{"formula": "dizirconium silicide (Zr2Si)", "sg": "I4/mcm", "case": "Mo incorporated on the Si sublattice (Mo_Si), 1/8 substitution", "xc": "HSE06", "substitutional energy [eV]": 3.78}
{"formula": "Ba3NiO5", "sg": "I4/mcm", "case": "S incorporated on the O sublattice (S_O) (next to 6 Ba), 1/20 substitution", "xc": "HSE06", "remark": "doubtful: it includes the strain energy of another functional's geometry", "substitutional energy [eV]": 1.62}
{"formula": "RuRhAl2", "sg": "Fm-3m", "case": "Ir incorporated on the Rh sublattice (Ir_Rh), 1/8 substitution", "xc": "r2SCAN", "substitutional energy [eV]": 0.16}
{"formula": "orthorhombic iron tetraboride", "case": "Al incorporated on the B sublattice (Al_B) (6-fold site), 1/32 substitution", "xc": "PBEsol", "substitutional energy [eV]": 2.60}